Co$_2$Ni$_2$GeSi$_3$ (Pm, monoclinic) by DFT (PBEsol) => density of states within about 0.2 eV of the Fermi level 0.341 states/eV per atom
intermetallic Co$_3$PdPt$_3$ (R3, rhombohedral) by DFT (PBEsol) => density of states within about 0.2 eV of the Fermi level 1.034 states/eV per atom, spin polarisation near the Fermi level -53.03 %, largest spin moment on one atom 1.862 μB
calcium tantalum tin oxide (Ca$_2$TaSnO$_6$) (P4/mmm, tetragonal), at 2.5 GPa by DFT (PBE) => density of states within about 0.2 eV of the Fermi level 0.242 states/eV per atom
Nb$_2$W$_3$C$_2$N$_3$ (Pm, monoclinic), +3% biaxial strain in the (010) plane by DFT (LDA) => density of states within about 0.2 eV of the Fermi level 0.166 states/eV per atom, mean in-plane stress, positive in tension 22.76 GPa
zirconium molybdenum nitride (ZrMoN$_2$) (P$\bar{3}$m1, trigonal), +1% biaxial strain in the (11-20) plane by r2SCAN+rVV10 => density of states within about 0.2 eV of the Fermi level 0.301 states/eV per atom
HfCl$_3$ (hafnium trichloride) (P6$_3$/mcm, hexagonal), at 1.5 GPa by PBE+D3(BJ) (remark: doubtful) => density of states within about 0.2 eV of the Fermi level 0.354 states/eV per atom
Mo3Si (Fm-3m) by DFT (PBE) => density of states within about 0.2 eV of the Fermi level 0.716 states/eV per atom, mean Fermi velocity 4.515 10⁵ m/s
HfWN2 (P3m1) by r2SCAN+SOC => density of states within about 0.2 eV of the Fermi level 0.206 states/eV per atom, mean Fermi velocity 2.053 10⁵ m/s
Ti$_4$VCN$_4$ (Immm, orthorhombic), -1.5% biaxial strain in the (001) plane, other dimensions held by DFT (r2SCAN) => density of states within about 0.2 eV of the Fermi level 0.429 states/eV per atom, energy relative to the unstrained cell 10.23 meV/atom, mean in-plane stress, positive in tension -11.75 GPa
titanium molybdenum germanide (TiMoGe$_2$) (P$\bar{6}$m2, hexagonal), +1.6% biaxial strain in the (0001) plane by DFT (PBE) => density of states within about 0.2 eV of the Fermi level 0.667 states/eV per atom, mean Fermi velocity 3.439 10⁵ m/s, energy relative to the unstrained cell 3.767 meV/atom, mean in-plane stress, positive in tension 2.061 GPa
TaWS2Se2 (P3m1), -2.4% biaxial strain in the (0001) plane by vdW-DF-cx => density of states within about 0.2 eV of the Fermi level 0.441 states/eV per atom
bcc ruthenium by LDA (VWN) => density of states within about 0.2 eV of the Fermi level 1.897 states/eV per atom, mean Fermi velocity 3.790 10⁵ m/s